Ga2SiSe (I-42d) by r2SCAN+D3(BJ) → orientationally averaged electronic relative permittivity ε_r,∞ 11.05, n_avg (long-wavelength limit, mean over directions) 3.324
TiSrBaTe4 (P21/m, monoclinic) by PBEsol (remark: doubtful) → orientationally averaged electronic relative permittivity ε_r,∞ 8.812, n_avg (long-wavelength limit, mean over directions) 2.969